Calculated properties

| compound | space group | system | theory | remark | result | expt. |
|---|---|---|---|---|---|---|
| ordered AlP0.5Sb0.5 | P3m1 | (11-20) slab, 18.4 Å thick film | r²SCAN+D3(BJ) | - | computed band-gap energy 1.00 eV | - |
| rhombohedral nickel sulphide | - | (11-20) slab, 4.7 Å thick film | PBEsol | - | density of states within about 0.2 eV of the Fermi energy 0.726 states/eV per atom | - |
| Ta | Im-3m | - | LDA | - | density of states within about 0.2 eV of the Fermi energy 1.284 states/eV per atom; average vF 6.307 10⁵ m/s | - |
| Hf2N2O | I4/mmm | (101) slab, 3.7 Å thick film | PBEsol | - | E_vac − E_CBM 2.32 eV | - |
| ordered Hf0.25Ti0.25Zr0.5O2 | P-42m | neutral Zr vacancy, 24 atoms/cell | PBE | - | mean radial displacement of the defect's first coordination shell (positive outward) 0.219 Å; maximum host-atom displacement 0.283 Å | - |
| copper gallium bromide (CuGaBr4) | P2/m | two-dimensional crystal, 2 layers thick | r²SCAN | - | ionization energy 5.32 eV | - |
| Zn (zinc metal) | Fm-3m | (001) slab, 7.7 Å thick film | PBEsol | doubtful: the k-mesh, or the interpolation on it, may be too coarse | vacuum work function 4.42 eV | Zn (hcp, P63/mmc): work function 4.24 eV (polycrystal) |
| Ir-Al compound IrAl | - | (110)-oriented film, ~11 Å thick | PBEsol | - | vacuum work function 5.15 eV | - |
| scandium vanadium silicide (ScVSi2) | Pmc21 | - | PET-OMat-S (machine-learned potential) | - | K0 126 GPa | - |
| rhombohedral elemental bismuth | R-3m | substitutional Pb dopant, 6.25% Pb doping | PBE | - | unit-cell edge length a 4.554 Å; cell parameter along the c axis 12.12 Å; average bond length at the dopant site (3 nearest neighbors) 3.137 Å; per-atom volume change ΔV/V0 -0.730 % | - |
| Ge3C | P63mc | neutral Ge vacancy (next to 1 C), 32-atom cell | r²SCAN | - | maximum host-atom displacement 0.478 Å | - |
| MoSeTe | Pm | Cl dopant on a Se site (site 1 of 4), 1/8 substitution | PET-MAD-S 1.6 (machine-learned potential) | doubtful: it includes the strain energy of another functional's geometry | ΔE_sub -0.81 eV | - |
| Si8GeC3 | Pm | - | PET-MAD-S 1.6 (machine-learned potential) | - | ω_max(Γ) of the simulation cell 866.3 cm-1 | - |
| Ru | Cmcm | - | PBE | - | unit-cell edge length a 2.721 Å; cell length b 4.713 Å; cell parameter along the c axis 4.291 Å; mass density 12.20 g cm⁻³; average nearest-neighbor distance 2.658 Å; average distance d_avg from Ru to the 12 nearest atoms 2.690 Å | Ru (hcp, P63/mmc): density 12.4 g/cm³ (298 K) |
| Ge2Si | Pmn21 | Ga dopant on a Ge site (next to 3 Ge and 1 Si), 1/16 substitution | LDA | - | unit-cell edge length a 3.925 Å; cell length b 11.80 Å; cell parameter along the c axis 5.540 Å; average bond length at the dopant site (4 nearest neighbors) 2.400 Å; per-atom volume change ΔV/V0 0.144 % | - |
| α-lithium metaborate | - | (010) slab, 10.9 Å thick film | r²SCAN | - | γ_surf 0.70 J/m2 | - |